Computed values

Calculations on La2ZnIrO6 in P21/c with r2SCAN with the gap of HSE06, with independent particles yield a film's extinction coefficient k at 193 nm of 0.98, a film's refractive index n at 193 nm of 2.69 and a thickness for an optical density of 3 at 193 nm of 104 nm.
Calculations on MoFe2B4 in Immm with r2SCAN, with independent particles yield a film's extinction coefficient k at 193 nm of 2.18, a film's refractive index n at 193 nm of 2.35 and a thickness for an optical density of 3 at 193 nm of 47 nm.
With r2SCAN, with independent particles, we obtain for NdCoAl4 in Pmma a film's extinction coefficient k at 193 nm of 2.39, a film's refractive index n at 193 nm of 1.11 and a thickness for an optical density of 3 at 193 nm of 47 nm.
With r2SCAN+rVV10, with independent particles, we obtain for ullmannite-type PdSbS in P213 a film's extinction coefficient k at 193 nm of 1.48 and a film's refractive index n at 193 nm of 1.66.
Calculations on Pb7Bi4Se13 in C2/m with r2SCAN+rVV10 with the gap of HSE06, with independent particles yield a film's extinction coefficient k at 193 nm of 1.68 and a film's refractive index n at 193 nm of 0.90.
With r2SCAN, with independent particles, we obtain for Sc4CoPd3 in Im-3m a film's extinction coefficient k at 193 nm of 2.32, a film's refractive index n at 193 nm of 1.37 and a thickness for an optical density of 3 at 193 nm of 47 nm.
Calculations on La2Pd2Al in C2/c with r2SCAN, with independent particles yield a film's extinction coefficient k at 193 nm of 1.85, a film's refractive index n at 193 nm of 1.08 and a thickness for an optical density of 3 at 193 nm of 61 nm.
Calculations on La3HgO in Pm-3m with r2SCAN, with independent particles yield a film's extinction coefficient k at 193 nm of 1.43, a film's refractive index n at 193 nm of 0.99 and a thickness for an optical density of 3 at 193 nm of 79 nm.